Within r²SCAN, rhombohedral InAl₆N₇ (R3m) ([0001] axis strained by +1%, remaining dimensions unchanged) is found to have a static dielectric constant of 9.